Simulation summary

## CaZnRuSi₂ [I-4m2]
r²SCAN results
E_form: -0.49 eV atom⁻¹

## Ag₂HgSiSSe₃ [Cm]
PET-MAD-S 1.6 (machine-learned potential) results
Voigt–Reuss–Hill shear modulus: 13.09 GPa
Hill-averaged Young's modulus: 35.84 GPa
Poisson's ratio from the Hill-averaged bulk and shear moduli: 0.369
longitudinal sound velocity vl (polycrystalline): 3.259 km/s
aggregate shear-wave velocity VS: 1.484 km/s
ΘD (elastic): 170.5 K